[r2SCAN] Aurivillius-phase SrBi2Ta2O9 [Cmc21]: compression modulus = 87 GPa
[r2SCAN] LaNiCuGa2 [P4/nmm]: 5d-projected electron count per La site in the occupied bands = 2.2, barycentre of the filled part of the La 5d band referenced to the Fermi energy = -2.52 eV, 4f-projected electron count per La site in the occupied bands = 0.2, barycentre of the filled part of the La 4f band referenced to the Fermi energy = -1.70 eV, 3d-projected electron count per Ni site in the occupied bands = 8.9, barycentre of the filled part of the Ni 3d band referenced to the Fermi energy = -1.86 eV
[r2SCAN] ErPdZn [No. 189]: modulus of rigidity = 25.8 GPa, Young's modulus = 71.3 GPa, lateral contraction ratio ν = 0.38, mass density = 9.93 g/cm³, bulk modulus = 101 GPa, universal elastic anisotropy (A_U) = 0.36
[r2SCAN+rVV10] NbSeS [No. 186]: in-plane (ab) electron effective mass = 2.2 m₀, effective electron mass in the c direction = 17 m₀
[r2SCAN] RbBaSiO₃(OH) [No. 4]: hole mass 20° off the c-axis = 2.8 m₀, effective mass of holes at 20° to the bc-plane normal = 4.2 m₀, hole effective mass along b = 9.0 m₀
[r2SCAN] Ba5Ga2Ge [I4/mcm]: ρλ along the worst axis = 119 ×10⁻¹⁶ Ω m², spin polarization of the current = 40 %
[r2SCAN] Ba₂MgZn₃Al₄ [No. 115] (remark: metallic, and in good metals electrons carry most of the heat): B/G = 1.42, longitudinal sound velocity = 4.70 km s⁻¹, shear-wave speed c_s = 2.83 km s⁻¹, average elastic wave velocity v_m = 3.13 km s⁻¹, Debye temperature T_D = 326 K, minimum lattice thermal conductivity κ_min = 0.70 W/mK
[r2SCAN] Ta₆RuGa [No. 200]: electronic density of states at the Fermi level N(E_F) = 0.58 per eV per atom
[r2SCAN] Y₂RhAu₃Al₄ [No. 115]: 3p-projected electron count per Al site in the occupied bands = 2.4, barycentre of the filled part of the Al 3p band referenced to the Fermi energy = -3.36 eV
[r2SCAN] La₂AuAl₆Si₄ [No. 166]: C11 = 156 GPa, C12 = 48.6 GPa, C13 = 52.0 GPa, C33 = 153 GPa, C44 = 49.2 GPa, C14 = 14.4 GPa
[HSE06] Ca₂ZnF₆ [No. 14]: calculated electronic band gap = 7.95 eV
[r2SCAN] Au₂AlSn₂ [No. 36]: N_5d(E_F) of Au in states/(eV·Au atom) = 0.056, N_3p(E_F) of Al in states/(eV·Al atom) = 0.27, N_5s(E_F) of Sn in states/(eV·Sn atom) = 0.036, N_5p(E_F) of Sn in states/(eV·Sn atom) = 0.33
[r2SCAN] Sr₂NiSn₂ [No. 12]: Fermi-level density of states g(E_F) in the presence of SOC = 0.63 per eV per atom
[r2SCAN] Y₆Mg₂₃Sb [No. 225]: C11 = 57.2 GPa, C12 = 38.3 GPa, C44 = 35.5 GPa
[r2SCAN with spin–orbit coupling] ZrTi3Sb2 [Pmc21]: Zr orbital magnetic moment (spin quantization axis along a) = -0.001 Bohr magnetons, m_orb(Zr) for M ∥ b = -0.003 Bohr magnetons
[r2SCAN] Zn2GeSiN4 [I-4]: effective hole mass parallel to the ab plane = 1.5 m₀, effective hole mass along the crystallographic c axis = 1.9 m₀
[r2SCAN+rVV10 shifted to the HSE06 gap] C₃H₁₂Ag₂Br₂N₆S₃ [No. 13]: lowest photon energy with direct absorption coefficient α_dir ≥ 1 μm⁻¹ = 4.07 eV, calculated absorption onset energy minus bandgap = 0.08 eV, lowest photon energy with direct absorption coefficient α_dir ≥ 10 μm⁻¹ = 4.54 eV, direct optical absorption coefficient α at λ = 589 nm = 0.00 per μm, η_max of an ideal 0.5 μm thick solar cell (direct transitions only) = 0.0 %
[r2SCAN] LaRhPtP [P4/nmm]: Bader volume averaged over La sites = 19.4 Å^3, Bader volume averaged over Rh sites = 16.2 Å^3, Bader volume averaged over Pt sites = 26.1 Å^3, Bader volume averaged over P sites = 15.1 Å^3
[r2SCAN] Ba7BrClF12 [P-6]: magnitude of C_Q(Cl) = 1.39 MHz, Cl NQR frequency ν_NQR (highest line) = 0.697 MHz
[r2SCAN shifted to the HSE06 gap] mercuric fluorosilicate (HgSiF₆) [No. 148]: lowest photon energy with direct absorption coefficient α_dir ≥ 1 μm⁻¹ = 6.00 eV, calculated absorption onset energy minus bandgap = 0.74 eV, lowest photon energy with direct absorption coefficient α_dir ≥ 10 μm⁻¹ = 6.52 eV, direct optical absorption coefficient α at λ = 589 nm = 0.00 per μm, η_max of an ideal 0.5 μm thick solar cell (direct transitions only) = 0.0 %
[r2SCAN+rVV10] cubic (NH₄)₂TeBr₆: calculated electronic band gap = 1.94 eV
[GW (G0W0 from r2SCAN)] Mg₂Cd₂TeSe₃ [No. 5]: calculated electronic band gap = 2.93 eV
[r2SCAN] L12 VRh₃: Bader volume averaged over V sites = 9.1 Å^3, Bader volume averaged over Rh sites = 14.9 Å^3
[r2SCAN+rVV10] Na₃Tl₃SnI₈ [No. 166]: enthalpy of formation = -0.96 eV per atom